Q: What does DFT-LDA give for Ba6SnPb2Ge3 [C2, #5] (remark: doubtful: it includes the strain energy of another functional's geometry)?
A: The mixing energy relative to Ba2SnGe and Ba2PbGe in the Amm2 structure is -0.024 meV per atom.